crystal; system; method; remark; net Al growth per cycle (300 °C) [atoms/nm²]; net Ni growth per cycle (300 °C) [atoms/nm²]
thermal ALD of NiAl on its own Al-terminated (100) face with the Ni(iPr2AMD)2 half-cycle followed by the Al(C2H5)3 half-cycle; doses: 10 Pa for 2 s then 100 Pa for 10 s, with 5 s purges, iPr-amd: N,N'-diisopropylacetamidinate; a mean-field microkinetic model on RPBE//rev-vdW-DF2 (worse than guessing on published processes); "this model missed its lab check; the model has no sink for the precursor's carbon, so any that stays limits growth; the cycles deposit an excess of the co-reactant's metal, with solid Al4C3 favoured; the co-reactant alone keeps depositing its own metal"; 12; 0.00